First-principles data

According to WC, CaSn2Se3 in P-3m1 has a volume of 26.4 Å³/atom.

According to r²SCAN+rVV10, BS in #164 has a volume of 13.9 Å³/atom.

At the PET-OMat-S (machine-learned potential) level, ordered Hg0.25Cd0.75O in #47 (uniaxial strain ∥ [010]: +1.5%) shows a volume of 14.1 Å³/atom.

According to MACE-MPA-0 (machine-learned potential), LaPb2 in #141 has a volume of 34.1 Å³/atom.